Computed values

r2SCAN+rVV10 predicts that ferroelectric orthorhombic (Pca2_1) Hf₀.₅Zr₀.₅O₂(111) sandwiched between short-circuited Pt(111) electrodes (6 cation planes thick, ordered alloy, fcc Pt strained to fit the film, abrupt single-domain model, polarization counted from cubic fluorite, polarized from bottom to top, with one O vacancy just above cation plane 1 from the bottom (by its place in the cubic fluorite), on a site that is threefold in the bulk, one per 45 Å², neutral cell) (remark: not checked against measurements; an electrode reconstructed; the vacancy moved to another sort of site, and these values are for that one) has a distance of the closest zirconium atom from the vacancy site in the optimised geometry of 1.96 Å, a distance of the closest platinum atom from the vacancy site in the optimised geometry of 1.55 Å, a distance of the closest oxygen atom from the vacancy site in the optimised geometry of 2.17 Å and a distance of the closest hafnium atom from the vacancy site in the optimised geometry of 2.26 Å.